When Li2BAsO4 (P21) is calculated with r2SCAN, the magnetic moment is 0.0 μB/atom.